Computed values

GaCo2La2 (space group No. 166), on the lattice of La2Co2Si | HSE06 | DOS within ~0.2 eV of EF: 0.840 states/eV per atom
Ag3CoSr4 (space group No. 166) | LDA (remark: not the ground state) | DOS within ~0.2 eV of EF: 0.668 states/eV per atom | maximum spin magnetic moment on a single atom: 0.155 μB
In3Cd2ZnNb (space group No. 12) | vdW-DF | DOS within ~0.2 eV of EF: 0.279 states/eV per atom
HgGeZn2Te4 (space group No. 12), on the lattice of HgSnZn2Te4 | PBEsol | DOS within ~0.2 eV of EF: 0.352 states/eV per atom
USi3 (space group No. 221), +1% biaxial strain in the (001) plane | PBEsol | DOS within ~0.2 eV of EF: 0.789 states/eV per atom | Fermi velocity averaged over the Fermi surface: 4.280 10⁵ m/s | E(ε) − E(0): 2.861 meV/atom | mean in-plane normal stress in the tension-positive convention: 2.820 GPa
NiMo (space group Pm-3m) | HSE12 | DOS within ~0.2 eV of EF: 0.520 states/eV per atom | Fermi velocity averaged over the Fermi surface: 6.716 10⁵ m/s
Ir7Hg (space group Fm-3m) | r2SCAN (remark: doubtful) | DOS within ~0.2 eV of EF: 0.969 states/eV per atom
PdMnYP2 (space group No. 119), on the lattice of YMnNiP2 | LDA | DOS within ~0.2 eV of EF: 0.537 states/eV per atom
Al3CuNi2Y3 (space group No. 189) | r2SCAN | DOS within ~0.2 eV of EF: 0.636 states/eV per atom
WTiNb2C4 (space group No. 156) | HSEsol+SOC | DOS within ~0.2 eV of EF: 0.412 states/eV per atom
Ta2Te3 (space group No. 12), -1.5% uniaxial strain along [010] | rev-vdW-DF2 | DOS within ~0.2 eV of EF: 0.485 states/eV per atom | E(ε) − E(0): 1.520 meV/atom | applied uniaxial stress (σ > 0 for tension): -1.281 GPa
Sn2NbS6 (space group No. 12), +1.5% uniaxial strain along [001] | HSE06+D3(BJ) | DOS within ~0.2 eV of EF: 0.110 states/eV per atom
Pb3Sn2Si3 (space group No. 38) | AM05 (remark: doubtful: the k-mesh, or the interpolation on it, may be too coarse) | DOS within ~0.2 eV of EF: 0.136 states/eV per atom
ScAuAg (space group P4/mmm) | HSE06 | DOS within ~0.2 eV of EF: 0.279 states/eV per atom
ordered Sn0.2Ge0.4Si0.4 (space group No. 44), +4.5% uniaxial strain along [100], other dimensions held | r2SCAN | DOS within ~0.2 eV of EF: 0.029 states/eV per atom | E(ε) − E(0): 19.94 meV/atom | applied uniaxial stress (σ > 0 for tension): 5.749 GPa
V4Zn4Co (space group I4/mmm) | r2SCAN | DOS within ~0.2 eV of EF: 0.628 states/eV per atom
TiMnCo4 (space group F-43m), +3% biaxial strain in the (001) plane | PBEsol | DOS within ~0.2 eV of EF: 1.109 states/eV per atom | spin polarization near the Fermi level: -52.88 % | maximum spin magnetic moment on a single atom: 3.383 μB | spin-orbit-induced magnetic anisotropy energy (positive for an easy axis): 0.065 meV/atom | volumetric magnetocrystalline anisotropy Kmc (positive for easy axis, negative for easy plane): 0.867 MJ/m³ | element-resolved orbital moment for the most magnetic element: 0.025 μB
Ni2Ag2Sn3 (space group Amm2) | r2SCAN | DOS within ~0.2 eV of EF: 0.501 states/eV per atom | polycrystalline shear modulus in the Voigt-Reuss-Hill approximation: 20.06 GPa | Young's modulus (Voigt–Reuss–Hill average): 55.54 GPa | VRH Poisson's ratio: 0.384 | polycrystalline longitudinal sound velocity: 3.525 km s⁻¹ | transverse sound velocity vt of the polycrystalline aggregate: 1.529 km s⁻¹
Ni4Co5Pt (space group No. 156) | r2SCAN | DOS within ~0.2 eV of EF: 0.895 states/eV per atom | spin polarization near the Fermi level: -68.56 % | maximum spin magnetic moment on a single atom: 2.026 μB
L12 Fe3Pt (space group Pm-3m) | optB88-vdW (remark: doubtful: the cells may differ in a second way, such as a distortion that only some of them made, so their differences needn't come from the stated change) | DOS within ~0.2 eV of EF: 1.208 states/eV per atom
Ba6MgAu (space group I4/mmm) | PBEsol | DOS within ~0.2 eV of EF: 1.226 states/eV per atom
TaW2Se6 (space group No. 8) | optB88-vdW | DOS within ~0.2 eV of EF: 0.383 states/eV per atom
SnY3Mg2 (space group No. 164) | MGGAC | DOS within ~0.2 eV of EF: 0.480 states/eV per atom
VS2 (space group No. 187), on the lattice of MoS2 | rev-vdW-DF2 | DOS within ~0.2 eV of EF: 0.518 states/eV per atom | spin polarization near the Fermi level: -33.31 % | maximum spin magnetic moment on a single atom: 0.750 μB
Sn3Pd (space group No. 59), +0.5% biaxial strain in the (001) plane | optB88-vdW (remark: doubtful: the k-mesh, or the interpolation on it, may be too coarse) | DOS within ~0.2 eV of EF: 0.466 states/eV per atom
BiNiHo (space group No. 216) | PBEsol | DOS within ~0.2 eV of EF: 2.681 states/eV per atom | Fermi velocity averaged over the Fermi surface: 0.664 10⁵ m/s | spin polarization near the Fermi level: -88.53 % | maximum spin magnetic moment on a single atom: 3.658 μB
HfAuCu4 (space group F-43m) | HSE12 | DOS within ~0.2 eV of EF: 0.335 states/eV per atom
Pb4Ge3Sn (space group Cmm2), +2% biaxial strain in the (100) plane | r2SCAN | DOS within ~0.2 eV of EF: 0.288 states/eV per atom | mean in-plane normal stress in the tension-positive convention: 0.944 GPa
GaHgCuIr (space group No. 119) | LDA | DOS within ~0.2 eV of EF: 0.370 states/eV per atom | Fermi velocity averaged over the Fermi surface: 6.433 10⁵ m/s
Fe3PdPt2 (space group No. 156) | HSE06 | DOS within ~0.2 eV of EF: 0.469 states/eV per atom | spin polarization near the Fermi level: -43.97 % | maximum spin magnetic moment on a single atom: 3.500 μB
Pb2Cu2LaCa (space group No. 164) | HISS | DOS within ~0.2 eV of EF: 0.347 states/eV per atom
RuZrNbN2 (space group R3m), -3% uniaxial strain along [0001] | AM05 | DOS within ~0.2 eV of EF: 0.631 states/eV per atom